DFT results

crystal; space group; system; theory; remark; result
BaMgAg2In; I-4m2; (100) surface, 9.0 Å film; HISS; -; calculated E_g 0.00 eV
trigonal In2BAs3; P3m1; -; r2SCAN meta-GGA; -; "unit-cell parameter a 4.027 Å; cell parameter along the c axis 20.09 Å"
hexagonal HfZrN2(11-20) surface; P-6m2; 6.3 Å thin film; r2SCAN meta-GGA; -; work function 3.92 eV
tetragonal CrTi2ZrN4; P4/mmm; neutral zirconium vacancy (V_{Zr}), periodic cell with 32 atoms; HSE06 hybrid DFT; doubtful; total spin moment m_s of the cell 12.13 μB
tetragonal Hg2Zn2Se3Te; P-4m2; -; HISS; doubtful; calculated largest E_g near the Fermi energy 0.867 eV
tetragonal Ti2NiAu; P4mm; copper substitutional on nickel (Cu_{Ni}), substituted fraction x = 1/8; DFT (PBEsol); -; density of states within about 0.4 eV of the Fermi energy 0.838 states/eV per atom
CaSc4Pd5; P4/mmm; (110) surface, 4.7 Å film; r2SCAN meta-GGA; -; work function 3.23 eV
triclinic V2Ni8AlGa; P-1; -; PET-OMat-S (machine-learned potential); -; "transverse sound velocity v_t of the polycrystalline aggregate 2.925 km s⁻¹; Debye temperature from elastic constants 432.3 K"
Zr2TiRuN4; P21/m; -; r2SCAN meta-GGA; -; "unit-cell parameter a 5.172 Å; b-axis lattice constant 3.221 Å; cell parameter along the c axis 10.43 Å"
monoclinic Ti5V3C2N2; Cm; -; SOGGA; -; calculated E_g 0.00 eV
monoclinic MgCdZn4P4; C2/m; -; SOGGA; -; enthalpy of formation -0.21 eV atom⁻¹
monoclinic Pt5Cu(110) surface; C2/m; 8.0 Å thin film; DFT (PBEsol); -; work function 5.37 eV
hexagonal VRu3(10-10) surface; P6_3/mmc; 9.3 Å thin film; r2SCAN meta-GGA; -; density of states within about 0.2 eV of the Fermi energy 1.107 states/eV per atom
rhombohedral Li2TiTeO6; R3; cadmium substitutional on lithium (Cd_{Li}) (3-fold site), substituted fraction x = 1/8; r2SCAN meta-GGA; doubtful; energy of substitution 3.16 eV
monoclinic Ga5AlAs5Sb; Pm; neutral fluorine in an interstitial position (F_{i}), 24 atoms per supercell, pure elements as reference; HSE06 hybrid DFT; doubtful: it includes the strain energy of another functional's geometry; defect formation energy -2.06 eV
trigonal MoSi5C6; P3m1; neutral silicon vacancy (V_{Si}) (site 3 of 5), 48 atoms per supercell, pure elements as reference; r2SCAN meta-GGA; -; defect formation energy 7.08 eV
triclinic La3PtSi3; P-1; neutral platinum interstitial (Pt_{i}), periodic cell with 28 atoms; r2SCAN meta-GGA; -; max. displacement of host atoms 0.555 Å
wurtzite InBi(11-20) surface; -; 7.1 Å thin film; r2SCAN meta-GGA; -; calculated E_g 0.69 eV
CdHg3SeTe3; R3m; Sb substituting for Se, 1 in 4; DFT (PBEsol); -; energy of substitution 1.03 eV
tetragonal Zr2TaGe2(100) surface; P4/mbm; 10.4 Å thin film; MS-PBEl; -; work function 3.66 eV
Cs2VCl4Br2; I4/mmm; (101) surface, 11.9 Å film; r2SCAN meta-GGA; -; γ_surf 0.04 J/m^2
orthorhombic Ca2MgSe3; Immm; phosphorus substitutional on selenium (P_{Se}) (site 2 of 2), substituted fraction x = 1/15; HSE06 hybrid DFT; doubtful: it includes the strain energy of another functional's geometry; energy of substitution 3.51 eV
TiNbSi4; C2/m; (100) surface, 6.8 Å film; r2SCAN meta-GGA; -; work function 4.34 eV
InGa3Se3S; -; iron substitutional on gallium (Fe_{Ga}) (next to 1 In, 1 S and 2 Se) in a sheet, substituted fraction x = 1/12; r2SCAN meta-GGA; -; E_vac − E_CBM 5.04 eV
CsCuBr3; I4/mmm; -; r2SCAN+SOC; doubtful: it includes the strain energy of another functional's geometry; enthalpy of formation -1.22 eV atom⁻¹
monoclinic FeHgO; C2/m; -; HSE06 hybrid DFT; -; "density of states within about 0.2 eV of the Fermi energy 0.278 states/eV per atom; degree of spin polarisation around E_F -25.92 %; highest spin magnetic moment among all atomic sites 3.280 μB"
monoclinic In2AsSb(100) surface; C2/m; 13.5 Å thin film; HSEsol; -; density of states within about 0.2 eV of the Fermi energy 0.419 states/eV per atom
monoclinic AlGa3TeS2Se; Cm; -; rev-vdW-DF2; -; "average nearest-neighbor distance around Te (CN = 3) 2.641 Å; average nearest-neighbor distance around S (CN = 3) 2.386 Å"
monoclinic Ru4Ag2Cu5Ni; Cm; -; DFT (PBEsol); -; "average nearest-neighbor distance around Cu (CN = 12) 2.636 Å; average nearest-neighbor distance around Ni (CN = 12) 2.618 Å"
Fe6ZnGe; P4/mmm; -; BEEF-vdW; -; total magnetic moment per atom 1.75 μB per atom
Sc3MnNi2; P4/mmm; -; HSE06 hybrid DFT; -; "density of states within about 0.2 eV of the Fermi energy 0.482 states/eV per atom; degree of spin polarisation around E_F 12.73 %; highest spin magnetic moment among all atomic sites 4.258 μB"
tetragonal Nb5Se2; I4/mmm; 2D form, layer count 1; DFT-LDA; -; density of states within about 0.2 eV of the Fermi energy 0.781 states/eV per atom